| Compound | Symmetry | Theory | Net magnetic moment [μB/atom] |
|---|---|---|---|
| BaPdAl3 | I4mm | DFT-PBEsol | 0.00 |
| Na4Au3 | I-43d | r²SCAN+rVV10 | 0.00 |
| AsCs$_{2}$F$_{5}$ | I4mm, tetragonal | DFT-r2SCAN | 0.00 |
| MgMo$_{2}$CH$_{4}$ | R-3m, rhombohedral | DFT-r2SCAN | 0.00 |
| Sb2S3 | P21/m | DFT-PBEsol | 0.00 |
| Lu$_{4}$TcTe$_{2}$ | I4/mcm, tetragonal | r²SCAN+rVV10 | 0.00 |
| Ac$_{2}$BiTe | R-3m, rhombohedral | DFT-r2SCAN | 0.00 |
| MnH3AsO6 | P1 | r²SCAN+rVV10 | 0.00 |